Computed values

At the DFT-r2SCAN level, the (010) facet of GeRhSc (No. 62) (4.1 Å thick film) shows an average distance from each atom to its closest neighbor of 2.489 angstrom, a slab thickness between the outermost nuclei of 2.822 angstrom and a separation of the closest pair of atoms of 2.479 angstrom.
According to DFT-r2SCAN, the (101) facet of AuCa₄Zn (No. 123) (10.5 Å thick film) has an average distance from each atom to its closest neighbor of 3.005 angstrom, a slab thickness between the outermost nuclei of 9.556 angstrom and a separation of the closest pair of atoms of 2.914 angstrom.
At the DFT-PBEsol level, the (110) facet of CoFe₇ (No. 69) (7.9 Å thick film) (remark: doubtful) shows an average distance from each atom to its closest neighbor of 2.380 angstrom, a slab thickness between the outermost nuclei of 5.995 angstrom and a separation of the closest pair of atoms of 2.354 angstrom.
At the DFT-r2SCAN level, the (11-20) facet of La₂ScY (No. 160) (5.3 Å thick film) shows an average distance from each atom to its closest neighbor of 3.343 angstrom, a slab thickness between the outermost nuclei of 3.716 angstrom and a separation of the closest pair of atoms of 3.037 angstrom.
According to DFT-r2SCAN, the (001) facet of CuMg₅Rh₆ (No. 71) (13.0 Å thick film) has an average distance from each atom to its closest neighbor of 2.601 angstrom, a slab thickness between the outermost nuclei of 11.31 angstrom and a separation of the closest pair of atoms of 2.523 angstrom.
At the DFT-r2SCAN level, the (101) surface of Hf4NiSi (P4/mcc) (6.0 Å film) shows an average distance from each atom to its closest neighbor of 2.624 angstrom, a slab thickness between the outermost nuclei of 4.603 angstrom and a separation of the closest pair of atoms of 2.526 angstrom.
According to DFT-PBEsol, a (010)-oriented slab of AgAuCuSn (~9 Å thick, indexed on the ordered crystal's axes, outermost Ag replaced by Ni) has an average distance from each atom to its closest neighbor of 2.606 angstrom, a distance between the outermost atomic planes of 7.040 angstrom and a dNN between a substituted site and the rest of the film of 2.498 angstrom.
According to DFT-r2SCAN, the (010) surface of Sn6AsTe3S2 (C2/m) (6.4 Å film) has an average distance from each atom to its closest neighbor of 2.860 angstrom, a slab thickness between the outermost nuclei of 4.325 angstrom and a separation of the closest pair of atoms of 2.686 angstrom.